Mg8Mn (space group I4/mmm) | r²SCAN | ρλ along the worst axis: 12.1 ×10⁻¹⁶ Ω m² | spin polarization of the current: 26 %
Co6NiTi5 (space group Immm) | r²SCAN | ρλ along the worst axis: 26.1 ×10⁻¹⁶ Ω m² | spin polarization of the current: 73 %
Ag9In2Ga (space group P4/mmm) | r²SCAN | ρλ along the worst axis: 10.3 ×10⁻¹⁶ Ω m²
Au5Ge3Sr4 (space group Cm) | r²SCAN | ρλ along the worst axis: 130 ×10⁻¹⁶ Ω m²
Ca2Mg2Zn (space group C2/c) | r²SCAN | ρλ along the worst axis: 27.9 ×10⁻¹⁶ Ω m²
As2ScTi (space group R-3m) | r²SCAN | ρλ along the worst axis: 20.5 ×10⁻¹⁶ Ω m² | spin polarization of the current: -23 %
MgTlY (space group P-62m) | r²SCAN | ρλ along the worst axis: 189 ×10⁻¹⁶ Ω m²
CrNi2Zn (space group P4/mmm) | r²SCAN | ρλ along the worst axis: 21.6 ×10⁻¹⁶ Ω m²